Simulation summary

Within DFT-r2SCAN, CuZr4O2 (Cmcm, No. 63) is found to have a reflectivity at 450 nm of 52 %, a reflectivity at 550 nm of 55 %, a reflectivity at 633 nm of 55 % and a reflectivity at 650 nm of 55 %.
Ti13Zr3 (Amm2, No. 38) was studied in DFT-r2SCAN, where its bandwidth of hyperbolic dispersion equals 0.00 eV and its mean imaginary dielectric constant ε₂ due to interband transitions at wavelengths of 800 to 2500 nm equals 44.
RhHf (Immm, No. 71) was studied in DFT-r2SCAN, where its mean atoms-in-molecules (AIM) charge on Hf equals 1.65 e and its mean atoms-in-molecules (AIM) charge on Rh equals -1.65 e.
MoV7 (R-3m, No. 166) was studied in DFT-r2SCAN, where its elastic stiffness C11 equals 206 GPa, its elastic stiffness C12 equals 148 GPa, its elastic stiffness C13 equals 141 GPa, its elastic stiffness C33 equals 218 GPa, its elastic stiffness C44 equals 56.8 GPa and its elastic stiffness C14 equals 30.8 GPa.
VCrO4 (C2/m, No. 12) was studied in r²SCAN+U, where its elastic stiffness C44 equals 52.9 GPa, its elastic stiffness C55 equals 63.0 GPa, its elastic stiffness C66 equals 64.0 GPa, its elastic stiffness C15 equals 2.7 GPa, its elastic stiffness C25 equals -3.2 GPa and its elastic stiffness C35 equals 8.9 GPa.
Within DFT-r2SCAN, BiY6O12 (R-3, No. 148) is found to have a valence-band separation Ev1 − Ev2 within the VBM spin channel of 0.01 eV.
Within r²SCAN+rVV10 shifted to the HSE06 gap, Tl2GeOS2 (P-1, No. 2) is found to have a static refractive index n(0) of 2.49, an ion-clamped dielectric constant of 6.20, a real part of the complex refractive index at 589 nm of 2.68, a birefringence Δn at long wavelengths of 0.136, a Δn at 589 nm of 0.152 and an Abbe value of 9.4.
Within DFT-r2SCAN, YPt2Zn9 (I41/amd) is found to have an imaginary part of the interband dielectric function at 0.5 eV of 143, an imaginary part of the interband dielectric function at 0.75 eV of 68, an imaginary part of the interband dielectric function at 1 eV of 43, an imaginary part of the interband dielectric function at 1.25 eV of 32, an imaginary part of the interband dielectric function at 1.5 eV of 29 and an imaginary part of the interband dielectric function at 2 eV of 23.